Computed values

formula	system	functional	remark	result
the reaction Ni(CO)2* → Ni(CO)* + CO* on Al-terminated NiAl(100)	-	optB88-vdW//rev-vdW-DF2	this method puts whole depositions too far uphill	ΔrE for separately adsorbed species -0.36 eV
H transfer from adsorbed CH3OH to the surface, leaving adsorbed CH3O, on Ir(111) already bearing 1.9 MeCp ligands per square nanometer	1.61 nm² cell	optB88-vdW//rev-vdW-DF2	not checked against measurements	ΔrE for separately adsorbed species 0.07 eV
reaction HiPr-amd* → iPr-amd* + H* on Al/Cu-terminated η2-CuAl(001) (axes b < c < a)	HiPr-amd: N,N'-diisopropylacetamidine, iPr-amd: N,N'-diisopropylacetamidinate	RPBE//rev-vdW-DF2	not checked against measurements	ΔrE for separately adsorbed species -0.63 eV
surface reaction HCHO(ad) → HCO(ad) + H(ad) on ethylbenzene-modified Mo(110) (1.7 molecules nm⁻²)	1.75 nm² cell, PhEt: ethylbenzene	rev-vdW-DF2	not checked against measurements; the search may have missed a lower arrangement of the layer	ΔrE for separately adsorbed species -0.50 eV
the reaction SiF2N(CH3)2* → N(CH3)2* + SiF2* on Co/Si-terminated CoSi2(110)	-	rev-vdW-DF2	not checked against measurements	ΔrE for separately adsorbed species 0.16 eV
NH3(ads) → NH2(ads) + H(ads) on Rh(211) at a CH2CHCH2 precoverage of 2.8 nm⁻²	1.07 nm² cell	optB88-vdW//rev-vdW-DF2	not checked against measurements	ΔrE for separately adsorbed species -0.02 eV
the reaction CHCCHCCF2* → CCCHCCF2* + H* on Al/Cu-terminated θ-CuAl2(101)	-	optB88-vdW//rev-vdW-DF2	not checked against measurements	ΔrE for separately adsorbed species 0.25 eV
bare GaP(110)	etch step *PH2 + *PH → *P + PH3(g) (PH3 forming from PH2 and a neighbouring PH; once the site has reacted with 3 HCl), 1.25 nm² cell	RPBE//r²SCAN+rVV10	not checked against measurements; the initial surface may have a lower form; the product's form varies between like surfaces	reaction energy for infinitely separated products 1.11 eV; ΔE (adsorbed products, before desorption) 1.07 eV
otherwise saturated H/Si(001)-(2×1) surface	reaction Ge2H5* + H* → GeH2* + GeH4(g) (elimination from an adsorbed fragment; the group's GeH3 leaves with the other site's H, and its Ge atom bonds to that site) at the two atoms of one dimer (Si-Ge2H5 and Si-H), 2.36 nm² cell	HSE06-D3(BJ)//r²SCAN+rVV10	not checked against measurements; other bonds change too	ΔE_rxn (to separated products) 1.73 eV; ΔE to the adsorbed products (before desorption) 1.39 eV; volatile by-product desorption energy 0.34 eV
reaction Pt(CH3)3(Cp)* → Pt(CH3)2(Cp)* + CH3* on Pt(111)	-	r²SCAN+rVV10//rev-vdW-DF2	this method puts whole depositions too far uphill; an adsorbate's ring lies on the surface, and has nearly left its metal	ΔrE for separately adsorbed species -2.52 eV
amorphous Si40C44H60 (SiC:H, [H] = 42 at.%)	reaction Si-Si + H2S → Si-SH + H-Si of one molecule with one Si-Si bond, lowest found in a search over such bonds	PBE0-D3(BJ) on r²SCAN+rVV10 geometries	the same calculation in r2SCAN+rVV10 missed its lab check on reaction energies; the glass is a bond-switching model	net reaction energy E_rxn (reference: molecule in vacuum and empty glass matrix, negative values favorable) -0.13 eV
MoSi2(110) surface step SiI2CH3(a) → SiICH3(a) + I(a) (tetragonal phase, Mo/Si-terminated)	-	RPBE//rev-vdW-DF2	not checked against measurements	ΔrE for separately adsorbed species 0.11 eV
RuO3(OH)* → RuO3* + OH* on Al/Ru-terminated RuAl(110)	-	r²SCAN+rVV10//rev-vdW-DF2	this method puts whole depositions too far uphill; the slab's lower magnetic state isn't used	ΔrE for separately adsorbed species -0.16 eV
AlI2* → AlI* + I* step on Al-terminated D0₂₃-ZrAl3(110)	-	rev-vdW-DF2	this method puts whole depositions too far uphill	ΔrE for separately adsorbed species 0.06 eV
elementary step AlI* → Al* + I* on the mixed Al/Rh-terminated RhAl(110) surface bearing 8.9 pre-adsorbed O per nm²	1.01 nm² cell	RPBE//rev-vdW-DF2	this method puts whole depositions too far uphill; the surface itself rearranges; may include a further rebuilding of the surface	ΔrE for separately adsorbed species 0.39 eV
hydroxylated wz-ZnO(0001) at a bridging-OH density of 5.6 nm⁻²	reaction O-H* + SiCl4 → O-SiCl3* + HCl (first ligand exchange), 1.08 nm² cell	r²SCAN+rVV10	not checked against measurements; other bonds change too; the polar slab has an unscreened field	reaction energy from separated reactants to separated products -1.11 eV
the reaction NH2* + O* → NH* + OH* on Al-terminated Ni2Al3(10-11)	-	rev-vdW-DF2	not checked against measurements	ΔrE for separately adsorbed species 0.71 eV
otherwise clean (10-10)-oriented InN surface	reaction C2H5* + H* → C2H6(g) (recombinative desorption) at two top atoms that face each other across a trough (In-C2H5 and N-H), 1.61 nm² cell	rev-vdW-DF2//r²SCAN+rVV10	not checked against measurements	reaction energy ΔEr to the isolated products 1.05 eV; ΔE(ads. products), pre-desorption reaction energy 0.77 eV; energy of desorption of the gaseous product 0.28 eV
reaction TiCp2* + H* → Ti(Cp)* + CpH* on Si-terminated C49-TiSi2(021) (axes a < c < b)	-	r²SCAN+rVV10//rev-vdW-DF2	this method puts whole depositions too far uphill; the surface itself rearranges	ΔrE for separately adsorbed species -0.68 eV
bare InP(110)	etch step *PH2 + *PH → *P + PH3(g) (PH3 forming from PH2 and a neighbouring PH; once the site has reacted with 3 HBr), 1.47 nm² cell	ωB97M-V//r²SCAN+rVV10	not checked against measurements; the initial surface may have a lower form; the reference surface relaxed to a lower form	reaction energy with the adsorbed products as the final state 0.74 eV
the reaction W(CH3)* → W* + CH3* on Si-terminated tetragonal WSi2(112) precovered with 4.8 CH per nm²	1.24 nm² cell	r²SCAN+rVV10//rev-vdW-DF2	this method puts whole depositions too far uphill; the surface itself rearranges; the layer rearranges into a higher form than its reference, and a lower one may exist	ΔrE for separately adsorbed species -0.27 eV
adsorbate-free MgO(100)	ligand transfer O* + TaF5 → O-TaF4* + F*, which hands F to a top Mg atom (originally bonded to 5 O), 1.41 nm² cell	HSE06-D3(BJ)//r²SCAN+rVV10	not checked against measurements; a halogen has also taken the site of a surface O	minimum ΔE_rxn over the sites sampled (separated reactants → product) -4.15 eV
BPSG (Si28B6P4O75 model, Si:B:P = 14:3:2)	reaction P-O + CH3OH → P-OCH3 + H-O of one molecule with one P-O bond, at one 1.56 Å bond picked for a low transition state, with the attacked P bonded to 4 O, and the leaving O to 1 P and 1 Si at an angle of 147° to the bond	r²SCAN+rVV10	this method missed its lab check on reaction energies; the glass is a bond-switching model	net reaction energy E_rxn (reference: molecule in vacuum and empty glass matrix, negative values favorable) -0.68 eV
HCOOH* → COOH* + H* on Ru(0001) precovered with 11.8 F/nm²	1.02 nm² cell	optB88-vdW//rev-vdW-DF2	not checked against measurements	ΔrE for separately adsorbed species 1.20 eV
otherwise clean Ge(001)-2×1	reaction CH3* → CH2* + H* (decomposition of an adsorbed fragment; the group's H moves to a surface Ge atom that is bonded to its site, and its C atom bonds to a surface Ge atom that is bonded to its site) at neighbouring atoms of two dimers in one row (Ge-CH3 and Ge-H), 2.56 nm² cell	rev-vdW-DF2//r²SCAN+rVV10	not checked against measurements	energy change of the reaction 0.58 eV
a-Si:H with 10 at.% H (H12Si108 model)	reaction Si-Si + HBr → Si-Br + H-Si of one molecule with one Si-Si bond, at one 2.29 Å bond picked as typical, with the attacked Si bonded to 1 H and 3 Si, and the leaving Si to 4 Si at angles of 103°, 113° and 123° to the bond	r²SCAN+rVV10	this method missed its lab check on reaction energies; a learned potential made the glass; other bonds change too; some cells of the glass have a lower form; the attacked bond doesn't fully break	net reaction energy E_rxn (reference: molecule in vacuum and empty glass matrix, negative values favorable) 0.83 eV